Sc2Mn3Zn2Cd2 (Fmm2) by r2SCAN (remark: doubtful) -> energy of mixing from Sc2Mn3Zn4 and Sc2Mn3Cd4 in the Fmmm structure 121.2 meV/atom